First-principles data

Within RPBE, vacancy-mediated Sn diffusion on the Ru sublattice in hcp Ru (path: the lowest for long-range travel) (remark: a rival form or path lies close; the same calculation in PBEsol missed its lab check) is found to have a lowest principal component of the activation elastic dipole tensor, transition state minus the orientation average of the ground state (positive if the crystal expands) of -1.2 eV, an intermediate principal value of the saddle-point elastic dipole tensor relative to the orientation-averaged ground state (positive = expansive) of 6.6 eV and a largest principal value of the saddle-point elastic dipole tensor relative to the orientationally averaged ground-state dipole tensor (positive for lattice expansion) of 11.1 eV.
the gas-phase dissociation SiMe(OEt)2 → SiMe(OEt) + OEt was studied in r2SCAN-D4//ωB97X-D3(BJ) (remark: not checked against measurements; a structure keeps a stray imaginary mode), where its bond cleavage energy at 0 K equals 3.38 eV.
A Mo atom (in ClMoO2; bonded to 2 O and Cl, and to 2 O of the surface) of the adsorbed product of the step O-H* + MoO2Cl2 → O-MoO2Cl* + HCl on (0001) face of hexagonal-phase La2O3 after hydroxylation, with OH at an areal density of 10.0 nm⁻² (0.83 nm⁻² coverage) was studied in r2SCAN ΔSCF on r2SCAN+rVV10 geometries (remark: not checked against measurements; one of several forms of this termination; the surface is metastable, as it has a lower form; the product may have lower forms; less sure for a transition metal in a compound), where its initial-state ΔBE of Mo 3d5/2 (reference: Mo bonded to 2 O and 2 Cl in MoO2Cl2 vapor) equals -2.07 eV.
Within GGA-PBEsol, a Ni interstitial (Ni_{i}) in Si-I (electrically neutral) (remark: rough, as an atom is too loosely held to be harmonic) is found to have a k_stretch(Ni–Si) for the 3 nearest Si atoms of 4.3 eV/Å², a radial spring constant between nickel and the 4th to 6th closest silicon atoms of 2.9 eV/Å² and a k_stretch(Ni–Si) for the 7th nearest Si of -0.1 eV/Å².
a single gas-phase pair of neutral Ca atoms (lowest electronic state obtained, classical binary collision, repulsive part of the potential only, energy in the centre-of-mass frame) was studied in scalar-relativistic ωB97M-V (remark: not checked against measurements), where its cross section for momentum transfer at an energy of 100 eV equals 3.69 Å², its cross section for momentum transfer at an energy of 300 eV equals 2.03 Å², its cross section for momentum transfer at an energy of 1000 eV equals 0.962 Å² and its cross section for momentum transfer at an energy of 3000 eV equals 0.427 Å².
Zn on W's site in amorphous W2N (mean over sites) was studied in r²SCAN (remark: not checked against measurements; a learned potential made the glass; sites were chosen for an easy hop of the host's atom), where its binding energy with an adjacent tungsten vacancy, positive when binding is favorable equals 0.04 eV.
a vacuum-separated Hf0.5Zr0.5O2 (100) slab containing 3 cation planes and constructed from the non-centrosymmetric orthorhombic structure (space group Pca2_1) (alternately stacked Hf and Zr planes, polar direction parallel to c, bare faces designated by the polarization of the bulk-truncated slab) was studied in HSE06 on r2SCAN+rVV10 geometries (remark: not checked against measurements), where its energy of the uncleaved crystal above the bulk monoclinic phase (space group P21/c) equals 66.5 meV per cation.
Within r2SCAN with HSE06 band edges + a polaron self-interaction correction, Zr at the In position (ZrIn) in Al7InN8 [Cm, monoclinic] (chemically ordered alloy, μ − μ_element = -3.96 eV for Zr and 0 eV for In) (remark: not checked against measurements) is found to have a charge-state 0 formation energy (E_F at the VB maximum) of 2.66 eV.
the gas-phase dissociative electron attachment e⁻ + CrMe → Cr + CH3⁻ was studied in B2GP-PLYP-D3(BJ)//ωB97X-D3(BJ) (remark: not checked against measurements), where its 0 K thermochemical limit for the reaction equals 1.93 eV.
Within CCSD(T)//PBE0-D3(BJ), the gas-phase reaction Pt(acac)2 + HF → PtF(acac) + Hacac (acac: acetylacetonato) (remark: not checked against measurements) is found to have a reaction enthalpy change, ΔH_rxn (298 K) of 212.4 kJ/mol.
An In atom (bonded to 5 O and 1 H; to 5 O without the defect; 2.23 Å from the defect) at an O vacancy holding two H (charge +2; as one H on metal and a hydroxyl; the missing O was bonded to 2 In and 1 Ga; nearest metals Ga at 1.9 Å, In at 2.1 Å, In at 2.2 Å, Ga at 3.2 Å and Ga at 3.2 Å) in In-Ga-Zn oxide (amorphous, 1:3:2 metal atomic ratio) was studied in r²SCAN (remark: not checked against measurements; a learned potential made the glass; without the cell's charged background, about 0.2 eV higher per unit of positive charge; with the core hole its sign may differ), where its initial-state In 1s core-level binding energy shift relative to the In average in the defect-free film equals 0.68 eV and its initial-state indium 1s core-electron binding energy minus that of the same atom without the defect equals 0.76 eV.
wurtzite Al0.67Sc0.33N with Mg on 4.17% of the cation sites and O on 4.17% of the anion sites (stress-free, one Al30Sc16Mg2N46O2 SQS, homogeneous ferroelectric reversal along the path through the layered-hexagonal nonpolar reference) was studied in LDA (remark: the same calculation in r2SCAN+rVV10 missed its lab check; real films switch at far lower fields), where its intrinsic switching field from the maximum slope of the energy path, forward equals 6.3 MV/cm and its intrinsic E_c from the steepest slope of the path (backward) equals 6.4 MV/cm.
Within HSE, an O vacancy with added H and F near the interface of amorphous Al2O3 on bixbyite In2O3(001) (0.1 Å into the a-Al2O3 from interface 1) (remark: one site in one model; shallow levels aren't counted) is found to have a most stable charge state from the valence-band maximum to the conduction-band minimum of bixbyite In2O3 of 2 e.
The band of the antisymmetric deformation of CH3 bonded to Si (4 modes per cell) at the reacting site after the step O-H* + SiMe3(NMe2) → O-SiMe2(NMe2)* + CH4 on amorphous SiO2 slab bearing 4.1 OH per square nanometer of surface (simulation cell of 1.5 nm²) was studied in GGA-PBEsol (remark: such values missed their lab check in r2SCAN+rVV10; one small patch, and a learned potential made the glass; the product may have lower forms), where its ω_harm (intensity-weighted mean) equals 1378 cm-1.
Within PBE0-D3(BJ)//ωB97X-D3(BJ), the product complex of the gas-phase protolysis Nb((CH3)3CN)(N(CH3)2)3 + HCl → Nb((CH3)3CN)(N(CH3)2)2Cl + HN(CH3)2 (S = 0) (remark: not checked against measurements) is found to have a relative enthalpy at 298 K (vs. separated reactants) of -154.1 kJ/mol.
Within GGA-PBEsol, Gd,Ta-codoped polar orthorhombic ZrO2 (Pca2₁) with 3.12% Gd and 3.12% Ta on the cation sites (fully relaxed, one Zr30GdTaO64 SQS, uniform switching through the tetragonal P4_2/nmc structure) (remark: not checked against measurements) is found to have a polarization reversal barrier of 38.1 meV per formula unit, an end-point energy difference of the switching path (final minus initial) at fixed dopant arrangement of -2.1 meV per formula unit and a ferroelectric polarization P_s along c, half of the total reversal 2P_s of 54.0 μC/cm2.